DFT results

α-cristobalite SiO₂(101) at a hydroxyl coverage of 4.9 nm⁻² (one OH per silanol Si), reaction O-Ge(OEt)3* + Te(SiMe3)2 → O-Ge(OEt)2(Te(SiMe3))* + SiMe3(OEt) (ligand swap with a co-reactant; following O-H* + Ge(OEt)4 → O-Ge(OEt)3* + EtOH; the grafted Ge is bonded to one O of the surface), 1.63 nm² cell / RPBE//r²SCAN+rVV10 (remark: not checked against measurements) / intrinsic activation energy (adsorbed state to transition state) 1.58 eV / transition-state energy relative to the separated reactants 2.12 eV / transition-state energy relative to the adsorbed products 2.29 eV / overall barrier height including desorption, max(Ej − Ei) over all states i and later states j 2.12 eV
Ge(111) surface with each topmost Ge atom bonded to one H atom, etch step (*Ge)SiH2(OH) + H2O(g) → *GeH + SiH2(OH)2(g) (H2O breaking the last Si-Ge back bond), 1.25 nm² cell / rev-vdW-DF2//r²SCAN+rVV10 (remark: r2SCAN+rVV10 missed its lab check on barriers) / barrier height ΔE‡ above the adsorbed pre-reaction complex 1.09 eV / transition-state energy relative to the separated reactants 0.72 eV / transition-state energy relative to the adsorbed products 1.50 eV